formula	symmetry	case	theory	net spin on all the Hf atoms [electrons]	net spin on all the Mg atoms [electrons]	net spin on all the O atoms [electrons]
monoclinic HfO2	P21/c	Mg on Hf's site next to a vacancy of O, charge -1, spin 1/2, on the O site with 3 Hf at a mean 2.08 Å, about C1 symmetry	DFT-HSE06	0.61	0.07	0.32